Simulation summary

r²SCAN+rVV10 predicts that ReTi2S2Se4 (P3m1) has a mean density of states in a window of roughly ±0.2 eV centred on E_F of 0.404 states/eV per atom.

HSE06 predicts that monoclinic CaGe2O5 has a calculated E_gap of 4.63 eV.

PBEsol gives Co9ZnGa2 (P4/mmm) (12 GPa) a dilatation ΔV/V of -4.978 %.

MACE-MPA-0 (machine-learned potential) gives Nb3WCo8Al4 (Pm-3m) an E_f of -0.35 eV per atom.